DFT results

Fe$_2$Ga$_3$Mn (space group #123); DFT (r2SCAN); maximum on-site magnetic moment: 3.57 μB; μ$_{0M}$: 0.00 T; abs(P(E$_F$)): 0.00 %; energetic preference for ferromagnetism over the lowest-lying alternative ordering: -128.6 meV per magnetic atom
AsCrO$_3$ScSr$_2$ (space group #129); DFT (r2SCAN); maximum on-site magnetic moment: 3.11 μB; μ$_{0M}$: 0.00 T; abs(P(E$_F$)): 0.00 %; energetic preference for ferromagnetism over the lowest-lying alternative ordering: -197 meV per magnetic atom